Computed values

rev-vdW-DF2 predicts that SSe3 (space group Im-3m) (remark: doubtful: the cell and its end members may not have kept one structure) has an enthalpy of mixing ΔH_mix with respect to pure Pm-3m selenium and Pm-3m sulfur of 6.815 meV atom⁻¹.